Calculated properties

r2SCAN+rVV10 predicts that CaPb2S3 (space group C2/m) has a bulk modulus K of 61 GPa.

PBEsol gives strontium hafnium sulfide (SrHf20S12) (space group P2/m) a bulk modulus K of 117 GPa.

r2SCAN predicts that the (211) surface of CoNi7 (space group Fm-3m) has an Ead (intact H2O, r2SCAN) of -0.70 eV.

r2SCAN gives intermetallic TiW3 (space group Cmcm) a ρ_calc of 15.75 g/cm^3, an energy above the lowest-energy combination of other phases of 54 meV atom⁻¹, a cohesive energy per atom of 7.17 eV/atom and a total density of states (TDOS) at EF of 0.90 per eV per atom.

r2SCAN predicts that a (312)-oriented surface of zirconium molybdenum carbide (Zr2Mo3C5) (space group Cmcm) has an electron work function of 3.6 eV.

r2SCAN+rVV10 predicts that ZnInGa2As3Te (space group Cmc21) has a ρ_calc of 5.53 g/cm^3, an energy above the lowest-energy combination of other phases of 53 meV atom⁻¹ and a cohesive energy per atom of 3.15 eV/atom.

HSE06 gives BaCa5YBi2AlO6 (space group Cmcm) a theoretical band-gap energy of 1.7 eV.

r2SCAN predicts that a (111)-oriented surface of cobalt platinum phosphide (CoPtP) (space group P4/nmm) (no spin) has an electron work function of 5.2 eV.

HSE06 gives LaGeBO5 (space group P31) a theoretical lowest direct bandgap of 6.10 eV and a theoretical band gap including spin-orbit coupling of 6.09 eV.

r2SCAN+U gives Rb12HgU5Br36 (space group P-1) a ρ_calc of 4.27 g/cm^3 and an energy above the lowest-energy combination of other phases of 15 meV atom⁻¹.

r2SCAN gives Ti2GeSi (space group P21/m) a theoretical band-gap energy of 0.0 eV.

r2SCAN predicts that ilmenite CdTiO3 (space group R-3) has a bulk modulus K of 171 GPa. In the lab, CdTiO3 (perovskite, Pnma) shows a bulk modulus of 212 GPa (adiabatic aggregate value).

r2SCAN predicts that scandium vanadium carbide (Sc3V15C13) (space group P2/m) has a bulk modulus K of 208 GPa.

HSE06 gives HfTe8Cl6 (space group P-1) a theoretical band-gap energy of 1.4 eV.

r2SCAN predicts that ordered Cs0.5Rb0.5PS3 (space group Pmmn) has a mean atomic volume of 30 A^3/atom.

r2SCAN gives platinum hafnium nitride (Pt2Hf7N6) (space group P63/mmc) a shear modulus μ of 115 GPa and a tensile modulus of 297 GPa.

r2SCAN predicts that LT-zirconium molybdate has a shear modulus μ of 26 GPa and a tensile modulus of 68 GPa.

r2SCAN+rVV10 predicts that NaSn2O3(OH)3 (space group Cm) has a formation energy from the elements of -1.6 eV/atom.

r2SCAN gives a (211)-oriented surface of intermetallic TiCoCu2 (space group Pmmn) an electron work function of 4.3 eV.

r2SCAN+rVV10 predicts that the (311) surface of K2LiGdH6 (space group Fm-3m) has a γ_surf of 0.5 J m⁻².

r2SCAN gives RbNa2Pd3P2 (space group R-3m) a bulk modulus K of 42 GPa.

the study of a defect in DD-RSH-CAM (with r2SCAN+rVV10's lattice and size correction) predicts that a H interstitial defect (H_i) in NaGeB3 (space group R-3m) has a donor level below the CBM (DD-RSH-CAM) of 1.57 eV, an EA − E_VBM of the defect (DD-RSH-CAM) of 2.00 eV, a deepest defect level from the nearest band edge (DD-RSH-CAM) of 1.57 eV and a ΔE_form(H_i, q = +1, EF = E_VBM) from DD-RSH-CAM with a H2(g) reservoir of 0.65 eV.

a fit to the RPA's screening (on r2SCAN's bands) gives LiAlGeTe4 (space group I-4) an inverse screening radius of 1.12 Å⁻¹.

r2SCAN gives magnesium hafnium sulfide (MgHf7S12) (space group C2/m) (no spin) a mean atomic volume of 20 A^3/atom.